DFT results

HSE06 run on Cu₃SrBa₂As₃ (R32, No. 155), R32 configuration, 58% heteroatomic pairs (remark: doubtful: it includes the strain energy of another functional's geometry) finished: energy relative to the R32 order with 67% unlike pairs = -1.377 meV/atom